Calculated properties

We ran r2SCAN+rVV10 on Sb4Se3 (R-3m) and found that its theoretical density is 6.04 g/cm³, its formation energy with respect to competing phases is 22 meV per atom, its E_coh is 2.94 eV atom⁻¹ and its electronic density of states at the Fermi level N(E_F) is 0.07 per eV per atom.
When Li2Si2O5 (Ccc2, no. 37) is calculated with HSE06, the static dielectric constant ε_0 is 5.0.
We ran HSE06 on TlScMo2O8 (P-3m1, no. 164) and found that its calculated smallest valence-to-conduction band separation at the same k-point is 4.61 eV.
We ran r2SCAN+U+rVV10 on spiroffite-type Co2Te3O8 and found that its volume is 14.4 Å^3/atom.
We ran G0W0@r2SCAN, with spin-orbit coupling where it matters, averaged at 300 K, over all directions on GaSbSe3 (Pnma, no. 62) and found that its G0W0 avg. electron mass m* is 0.526 m_0.
When tetradymite Bi2Te2S is calculated with phonons at Γ and the response to a field (r2SCAN+D4), the static permittivity entered in the AMSET transport calculation is 60.5 and the polar phonon effective energy ħω_eff is 23 meV.
We ran PBEsol on La3Ni2Ge2 (Immm, no. 71) and found that its formation energy per atom is -0.65 eV atom⁻¹.
When Ag2InAlSe4 (I-4, no. 82) is calculated with r2SCAN with spin-orbit coupling, the bandgap computed using r2SCAN with SOC is 1.03 eV.
When Sr3Hg2 (P4/mbm, no. 127) is calculated with PBEsol, the G is 10 GPa and the modulus of elasticity is 28 GPa.
We ran r2SCAN+rVV10 on La10C4I15(10-1) (P-1, no. 2) and found that its surface energy is 0.27 J/m^2.
We ran r2SCAN on FeSi-type RuSi (P213) and found that its high-frequency dielectric constant ε_∞ (r2SCAN) is 34.87.
We ran PBEsol on Y2BC2(001) (I4/mmm, no. 139) and found that its work function Φ is 2.97 eV.
When Y2CTe (P63/mmc, no. 194) is calculated with r2SCAN, the G is 62 GPa and the modulus of elasticity is 151 GPa.
We ran r2SCAN+rVV10 on Bi3AlS6 (P21/m, no. 11) and found that its calculated VBM–CBM gap is 1.52 eV.
We ran r2SCAN+rVV10 on Nb2CuAl3 (R-3m, no. 166) and found that its theoretical density is 6.10 g/cm³, its formation energy with respect to competing phases is -76 meV per atom, its E_coh is 5.30 eV atom⁻¹ and its electronic density of states at the Fermi level N(E_F) is 0.10 per eV per atom.
When Zr3O (R-3c) is calculated with r2SCAN, the r2SCAN electron-phonon resistivity at room temperature in the lowest-resistivity direction, including any SOC correction is 35.84 micro-ohm cm.